Q: What does DFT-r2SCAN give for Ba3ZrTi2O9 (space group Cmm2) (+0.8% biaxial strain in the (100) plane) (remark: doubtful)?
A: The hole eff. mass (directional harmonic avg.) is 1.290 m_0.

Task: estimate the DFT-PBE result for AuPbO2 (space group P63/mmc).
Answer: a-axis length 3.765 Å, c-axis length 12.42 Å, ρ$_{calc}$ 9.502 g/cm³ and mean NN distance 2.101 Å

Task: estimate the mBJ result for CaAl$_{2}$ZrO$_{6}$ (space group R32).
Answer: calculated band gap 4.6 eV

Q: What does DFT-PBE give for Sn$_{5}$Ge$_{2}$Si$_{3}$ (space group R3m) (+1.5% axial strain in the [0001] direction)?
A: The volume per atom is 29 Å³ per atom.